Calculated properties

According to transition-state theory on r2SCAN+rVV10, the reaction MoCp2H2 → MoH(C5H5)2* + H* (MoCp2H2 = bis(cyclopentadienyl)dihydridomolybdenum) at a full inhibitor layer of acetic acid (bound by AcOH → C2H3O* + O* + ½ H2; 3.9 per nm²) on pristine Mo(110) (1.54 nm² cell, gas at 10 Pa) (remark: not checked against measurements; a higher saddle may lie on the way; a spectator ligand has slipped on or left its metal; with estimated vibrations) has an Arrhenius activation energy of the surface reaction starting from the adsorbed state at 250 °C of 0.53 eV, a log10 of the prefactor of the reaction from the adsorbed state in s⁻¹ at 250 °C of 11.6 and a log10[k(250 °C)/s⁻¹] for the adsorbed precursor state reacting of 6.5. According to transition-state theory on ωB97M-V//r2SCAN+rVV10, the reaction [C6H5N]H* + Ru(EtCp)2 → [C6H5N]Ru(EtCp)* + EtCpH (Ru(EtCp)2 = bis(ethylcyclopentadienyl)ruthenium) at a full inhibitor layer of aniline (bound by aniline + OH* → C6H6N* + H2O; 4.6 per nm²) on hydroxylated monoclinic HfO2(-111) surface with 2.3 terminal and 2.3 bridging OH groups per nm² (1.31 nm² cell, gas at 10 Pa) (remark: not checked against measurements; from a constrained structure, not a true saddle; with estimated vibrations) has an Arrhenius activation energy of the surface reaction starting from the adsorbed state at 250 °C of 10.75 eV, a log10[k(250 °C)/s⁻¹] for the adsorbed precursor state reacting of -90.4 and a log10 of the reactive sticking probability at 250 °C of -102.7. At the transition-state theory on r2SCAN+rVV10 level, the reaction C4H9S* + H2 → BuSH + H* at a full inhibitor layer of butanethiol (bound by BuSH → C4H9S* + ½ H2; 6.1 per nm²) on pristine W(110) (1.48 nm² cell, gas at 10 Pa) (remark: this method missed its lab check on layers' densities and losses) shows an activation energy from the local Arrhenius slope for gaseous product desorption at 250 °C of 1.42 eV, a base-10 logarithm of the Arrhenius A factor for release of the gaseous product from the surface, in s⁻¹, at 250 °C of 18.5 and a log10 k in s⁻¹ for the product desorption step at 250 °C of 4.8. At the r2SCAN+rVV10 level, the reaction [C7H7N]H* + Ru(EtCp)2 → [C7H7N]Ru(EtCp)* + EtCpH (Ru(EtCp)2 = bis(ethylcyclopentadienyl)ruthenium) at a full inhibitor layer of p-toluidine (bound by toluidine → C7H8N* + ½ H2; 1.9 per nm²) on pristine Ru(0001) (1.57 nm² cell) shows a partial charge of the reacting N atom at the transition state from Bader analysis of -1.23 e, a partial charge of the reacting H atom at the transition state from Bader analysis of 0.21 e, a partial charge of the reacting Ru atom at the transition state from Bader analysis of 0.83 e and a partial charge of the reacting C atom at the transition state from Bader analysis of -0.10 e. According to rev-vdW-DF2//r2SCAN+rVV10, the reaction HfCl4 → HfCl3* + Cl* at a full inhibitor layer of butanethiol (bound by BuSH + OH* → C4H9S* + H2O; 5.8 per nm²) on OH-terminated hexagonal La2O3(0001) at a coverage of 10.0 OH nm⁻² (1.20 nm² cell) (remark: not checked against measurements; includes a rearrangement of the surface; other bonds change too; the inhibitors move aside, over an unknown barrier; the slab has a lower form; the surface has many forms, and lower ones may exist) has an adsorbed-product state energy with respect to the isolated reactants of 1.39 eV. At the transition-state theory on r2SCAN+rVV10 level, bis(acetylacetonato)dioxomolybdenum adsorbed on Si(100)-(2×1), with one H on each dimer atom (2.36 nm² cell, gas at 10 Pa) (remark: not checked against measurements) shows a log10(equilibrium coverage) of the molecularly adsorbed species at 250 °C, as a fraction of sites and with reactions neglected of -7.2. At the transition-state theory on optB88-vdW//r2SCAN+rVV10 level, the reaction Ru(EtCp)2 → C14H17Ru* + H* (by C-H scission, on the surface's metal atoms; Ru(EtCp)2 = bis(ethylcyclopentadienyl)ruthenium) at a full inhibitor layer of p-toluidine (bound by toluidine → C7H8N* + ½ H2; 5.6 per nm²), less one molecule per cell, on bare TiN(100) (1.78 nm² cell, gas at 10 Pa) (remark: not checked against measurements; from a constrained structure, not a true saddle; the final products' energy is unknown; with estimated vibrations) shows a log10(net TOF / s⁻¹) at 150 °C, without competing reactions of -40.2, a log10(net TOF / s⁻¹) at 250 °C, without competing reactions of -32.7 and a log10(net TOF / s⁻¹) at 350 °C, without competing reactions of -27.6. According to transition-state theory on r2SCAN+rVV10, the reaction Cu(hfac)2 → Cu(hfac)* + hfac* (Cu(hfac)2 = bis(hexafluoroacetylacetonato)copper) at a full inhibitor layer of aniline (bound by aniline → C6H6N* + ½ H2; 5.4 per nm²), less one molecule per cell, on pristine Cu(111) (1.48 nm² cell, gas at 10 Pa) (remark: not checked against measurements; a lower path may exist; crowded by its periodic images; from a constrained structure, not a true saddle; other bonds change too; the final products' energy is unknown; with estimated vibrations) has a log10(net TOF / s⁻¹) at 150 °C, without competing reactions of -52.5, a log10(net TOF / s⁻¹) at 250 °C, without competing reactions of -42.6 and a log10(net TOF / s⁻¹) at 350 °C, without competing reactions of -35.9. According to transition-state theory on r2SCAN+rVV10, the reaction N-H* + HfCl4 → N-HfCl3* + HCl at a full inhibitor layer of pinacolborane (bound by HBpin + H* → BC6H12O2* + H2; 1.7 per nm²) on a-Si3N4 slab terminated by NH2 (4.3 nm⁻²) and NH (4.3 nm⁻²) (1.16 nm² cell, gas at 10 Pa) (remark: not checked against measurements; an unconfirmed saddle; its edge-sharing tetrahedra may be unusually reactive; one patch of a glass that a learned potential made; the separated products may be too high; the slab has a lower form; with estimated vibrations) has a log10(net TOF / s⁻¹) at 150 °C, without competing reactions of -2.5, a log10(net TOF / s⁻¹) at 250 °C, without competing reactions of 0.7 and a log10(net TOF / s⁻¹) at 350 °C, without competing reactions of 1.8. At the r2SCAN+rVV10 level, the reaction O-H* + MoO2Cl2 → O-MoO2Cl* + HCl at a full inhibitor layer of trimethoxy(propyl)silane (bound by Si(nPr)(OMe)3 + H* → SiC5H13O2* + CH4O; 2.0 per nm²), less one molecule per cell, on OH-terminated a-WO3 (4.1 OH/nm²) as a model for tungsten native oxide (1.46 nm² cell) (remark: not checked against measurements; one patch of a glass that a learned potential made) shows an adsorbed-product state energy with respect to the isolated reactants of -0.52 eV. At the transition-state theory on rev-vdW-DF2//r2SCAN+rVV10 level, the reaction MoO2Cl2 → MoO2Cl* + Cl* at a full inhibitor layer of bis(dimethylamino)dimethylsilane (bound by SiMe2(NMe2)2 → SiC4H12N* + C2H6N*; 1.3 per nm²) on clean C54-TiSi2(001) surface (1.57 nm² cell, gas at 10 Pa) (remark: not checked against measurements; an upper limit; the slab has a lower form; with estimated vibrations) shows a log10(net TOF / s⁻¹) at 250 °C, without competing reactions of 4.2, a log10(net TOF / s⁻¹) at 400 °C, without competing reactions of 4.2 and a log10(net TOF / s⁻¹) at 550 °C, without competing reactions of 4.1. At the optB88-vdW//r2SCAN+rVV10 level, HfCl4 adsorbed on a full inhibitor layer of (dimethylamino)trimethylsilane (bound by SiMe3(NMe2) + H* → SiC3H9* + C2H7N; 2.5 per nm²), less one molecule per cell, on α-cristobalite SiO2(101) with 4.9 Q³ silanols per nm² (1.63 nm² cell) (remark: not checked against measurements) shows a molecular ΔE_ads (negative for binding) of -1.20 eV. At the transition-state theory on r2SCAN+rVV10 level, the reaction C2H3O2* → C2H3O* + O* at a full inhibitor layer of acetic acid (bound by AcOH → C2H3O2* + ½ H2; 5.2 per nm²) on clean c-TaN(100), distorted (1.54 nm² cell) (remark: this method missed its lab check on layers' densities and losses; a structure isn't fully relaxed; the ideal slab's distortion is peculiar to this cell; with estimated vibrations) shows a log10 of the forward pre-exponential factor (in s⁻¹) at 250 °C of 13.5 and a log10 of the forward reaction rate constant in s⁻¹, T = 250 °C of -7.4. According to transition-state theory on rev-vdW-DF2//r2SCAN+rVV10, the reaction O-H* + Hf(NMe2)4 → O-Hf(NMe2)3* + HNMe2 (Hf(NMe2)4 = tetrakis(dimethylamido)hafnium) at a full inhibitor layer of acetylacetone (enol) (bound by Hacac + OH* → C5H7O2* + H2O; 2.5 per nm²) on disordered RuO2 layer on Ru(0001), with 3.8 OH per nm² (a model of ruthenium's native oxide) (1.57 nm² cell, gas at 10 Pa) (remark: not checked against measurements; an upper limit; assumes that the by-product leaves freely; its electronic state is in doubt; one patch of a glass that a learned potential made; the final products' energy is unknown; with estimated vibrations) has a log10(net TOF / s⁻¹) at 150 °C, without competing reactions of 1.6, a log10(net TOF / s⁻¹) at 250 °C, without competing reactions of 0.5 and a log10(net TOF / s⁻¹) at 350 °C, without competing reactions of -0.3. At the transition-state theory on r2SCAN+rVV10 level, the reaction [C4H9S]* + Ru(tmm)(CO)3 → [C4H9S]Ru(tmm)(CO)2* + CO (Ru(tmm)(CO)3 = tricarbonyl(trimethylenemethane)ruthenium) at a full inhibitor layer of butanethiol (bound by BuSH → C4H9S* + H*; 2.5 per nm²), less one molecule per cell, on bare TiC(100) slab (1.21 nm² cell, gas at 10 Pa) (remark: not checked against measurements; with estimated vibrations) shows a log10(net TOF / s⁻¹) at 150 °C, without competing reactions of -10.4, a log10(net TOF / s⁻¹) at 250 °C, without competing reactions of -6.1 and a log10(net TOF / s⁻¹) at 350 °C, without competing reactions of -5.2. According to HSE06-D3(BJ)//r2SCAN+rVV10, the reaction Hf(OtBu)4 → Hf(OtBu)3* + OtBu* (Hf(OtBu)4 = tetrakis(tert-butoxo)hafnium) on F-terminated amorphous Al2O3 (7.2 F nm⁻²) (2.22 nm² cell) (remark: not checked against measurements; one patch of a glass that a learned potential made; the slab has a lower form) has an adsorbed-product state energy with respect to the isolated reactants of -4.03 eV. According to transition-state theory on rev-vdW-DF2//r2SCAN+rVV10 (no better than guessing on published processes), the initial uptake of bis(acetylacetonato)dioxomolybdenum with no inhibitor on TiN(111), with a full layer of O in the places of the next N, and H on one O in three versus amorphous Si3N4 with 4.3 NH2 and 4.3 NH per nm² (precursor at 10 Pa) (remark: this method missed its lab check on sticking probabilities; first steps on ideal surfaces, not a film's selectivity; one patch of a glass that a learned potential made; the slab has a lower form; this approach missed its lab check on selectivity; uptake on Si3N4 may be too low; uptake on oxidised TiN may be too low) has a base-10 logarithm of the oxidized-TiN-to-Si3N4 uptake rate ratio at 150 °C of -6.6, a base-10 logarithm of the oxidized-TiN-to-Si3N4 uptake rate ratio at 250 °C of -5.4 and a base-10 logarithm of the oxidized-TiN-to-Si3N4 uptake rate ratio at 350 °C of -4.7. According to rev-vdW-DF2//r2SCAN+rVV10, the reaction Ru(PhEt)(Et-chd) → Ru(PhEt)* + Et-chd* (Ru(PhEt)(Et-chd) = (1-ethyl-1,4-cyclohexadiene)(ethylbenzene)ruthenium) on bare Co(0001) (1.47 nm² cell) (remark: not checked against measurements) has an annealed-surface reaction energy, separated reactants to adsorbed products of -3.05 eV. At the transition-state theory on rev-vdW-DF2//r2SCAN+rVV10 level, the reaction [C4H9S]* + MoO2Cl2 → Cl* + [C4H9S]MoO2Cl at a full inhibitor layer of butanethiol (bound by BuSH → C4H9S* + ½ H2; 7.0 per nm²), less one molecule per cell, on bare Rh(111) (0.99 nm² cell, gas at 10 Pa) (remark: not checked against measurements; from a constrained structure, not a true saddle; its electronic state is in doubt; r2SCAN+rVV10's magnetism here may be an artefact; the reference layer relaxed to a lower form; the top may be a constrained point on the way into the layer; with estimated vibrations) shows an Arrhenius activation energy of the surface reaction starting from the adsorbed state at 400 °C of 1.91 eV, a log10[k(400 °C)/s⁻¹] for the adsorbed precursor state reacting of -1.7, a log10(k_rev/s⁻¹) at 400 °C of 12.3 and a log10 of the reactive sticking probability at 400 °C of -14.6. At the transition-state theory on rev-vdW-DF2//r2SCAN+rVV10 level, H2 adsorbed on hydroxylated monoclinic ZrO2(-111), with 4.5 bridging OH per nm², carrying the product of Mo(PhEt)2 → Mo(PhEt)* + PhEt (1.33 nm² cell) (remark: not checked against measurements; the precursor's own reaction is doubtful) shows an Arrhenius E_des for intact molecular desorption at 250 °C of 0.11 eV, a common logarithm of k_des in s⁻¹ for the molecularly adsorbed species leaving intact at 150 °C of 12.6, a common logarithm of k_des in s⁻¹ for the molecularly adsorbed species leaving intact at 250 °C of 12.9, a common logarithm of k_des in s⁻¹ for the molecularly adsorbed species leaving intact at 350 °C of 13.0 and a common logarithm of k_des in s⁻¹ for the molecularly adsorbed species leaving intact at 450 °C of 13.1. At the r2SCAN+rVV10 level, the reaction MoO2Br* + H2 → MoHOBr(OH)* on O-MoO2Br*-bearing amorphous TiO2 surface with 4.1 OH per nm², made by O-H* + MoO2Br2 → O-MoO2Br* + HBr (1.46 nm² cell) (remark: one patch of a glass that a learned potential made; the precursor's own reaction is doubtful) shows a partial charge of the reacting Mo atom at the transition state from Bader analysis of 2.53 e and a partial charge of the reacting O atom at the transition state from Bader analysis of -1.04 e. According to HSE06-D3(BJ)//r2SCAN+rVV10, the reaction O-H* + MoF6 → O-MoF5* + HF (with that O pulled off the surface in the product's settled form) on hydroxylated wurtzite ZnO(0001), with 5.6 bridging OH per nm² (1.08 nm² cell) (remark: r2SCAN+rVV10 missed its lab check on barriers; includes a rearrangement of the surface; the polar slab has an unscreened field; the saddle may be that of another motion) has an E_TS − E_IS, with the adsorbed state as initial state (IS) of 1.03 eV. According to transition-state theory on optB88-vdW//r2SCAN+rVV10, the reaction MoF6 → MoF6* (in which the surface's Si-Ge bond parts) on Si0.5Ge0.5(100) whose mixed Si-Ge dimers bear OH on Si and H on Ge, on alternating sides of the row (1.22 nm² cell, gas at 10 Pa) (remark: r2SCAN+rVV10 missed its lab check on sticking probabilities; a spin crossing wasn't calculated; its electronic state is in doubt; one random arrangement of the alloy; other bonds change too; the path was followed in a higher electronic state; with estimated vibrations) has a log10(k_rev/s⁻¹) at 250 °C of -0.9. At the transition-state theory on rev-vdW-DF2//r2SCAN+rVV10 level, the reaction HfCl4 → HfCl3* + Cl* at a full inhibitor layer of aniline (bound by aniline → C6H6N* + ½ H2; 2.4 per nm²), less one molecule per cell, on bare Ta(110) (1.23 nm² cell, gas at 10 Pa) (remark: not checked against measurements; the product can fall back, so it assumes a further step that takes 1 s; with estimated vibrations) shows a log10(net TOF / s⁻¹) at 150 °C, without competing reactions of -5.8, a log10(net TOF / s⁻¹) at 250 °C, without competing reactions of -4.5 and a log10(net TOF / s⁻¹) at 350 °C, without competing reactions of -3.6.